WO2, atomically thin sheet
functional: PBE0@PBE
electron affinity: 4.17 eV

Bi3SbTe6, sheet
functional: LDA
electron affinity: 4.66 eV

SnSe2, atomically thin sheet, εyy = +2.4%, other strain components zero, y in-plane and ⊥ shortest lattice vector
functional: PBE
electron affinity: 5.37 eV

InGaTe2, sheet
functional: WC
remark: doubtful
electron affinity: 4.14 eV

CdI2, atomically thin sheet, ε_biax = +0.75% in plane
functional: HSE06
electron affinity: 3.46 eV

Re3Te2Se2Br, atomically thin sheet, ε_biax = +0.5% in plane
functional: PBE
electron affinity: 5.00 eV

SnI2, atomically thin sheet
functional: PBEsol
electron affinity: 3.88 eV

BiCl3, atomically thin sheet, ε_biax = +2.4% in plane
functional: PBEsol+D3
electron affinity: 4.38 eV